Calculated properties

crystal & space group & system & functional & remark & result \\
\hline
TiPt$_{6}$Ga & P4/mmm & - & r2SCAN meta-GGA & - & formation enthalpy -0.7 eV/atom \\
Fe$_{4}$Ni & Fmmm & - & r2SCAN meta-GGA & - & computed band gap 0.0 eV \\
alpha-quartz-type gallium arsenate & P3$_{1}$21 & - & HSE06 with spin-orbit coupling where it matters, over all directions & - & effective mass of electrons 0.43 m0 \\
Zn$_{3}$SeS$_{2}$ & Imm2 & - & r2SCAN meta-GGA & - & volumetric mass density 4.56 g cm⁻³; energy relative to competing phases 6 meV atom⁻¹; cohesive energy (E$_{coh}$) 3.07 eV/atom \\
RhIrO$_{4}$ & Cmmm & - & r2SCAN meta-GGA & - & formation enthalpy -1.0 eV/atom \\
BaPd$_{2}$Ga$_{3}$ & P6/mmm & - & r2SCAN meta-GGA & - & computed band gap 0.0 eV \\
cesium hydrosulfide & P2$_{1}$/m & - & HSE06 hybrid DFT & - & computed band gap 4.3 eV \\
ScTa$_{2}$O$_{6}$ & P321 & - & r2SCAN meta-GGA & - & maximum local moment m$_{max}$ 0.21 μB; J$_{s}$ 0.11 T; absolute spin polarisation at the Fermi level 62 %; energetic preference for ferromagnetism over the lowest-lying alternative ordering 5 meV per magnetic atom \\
Ti2AuAl & I4/mmm & - & r2SCAN meta-GGA & - & K$_{0}$ 137 GPa \\
AgZn$_{2}$GaSe$_{4}$ & I-42m & neutral selenium vacancy & HSE06 hybrid DFT & - & ΔM$_{tot}$ per vacancy 0.00 μB \\
ThCu4Al8 & I4/mmm & - & r2SCAN meta-GGA & - & K$_{0}$ 115 GPa \\
chalcopyrite BeSnAs2 & I-42d & gap: HSE06, wavelength: 589, thickness: 500 & r2SCAN with independent particles and HSE06's gap, where absorption reaches 1 per μm & by direct transitions alone, 0.72 eV above the indirect gap & absorption onset (α = 1 μm⁻¹) 1.98 eV \\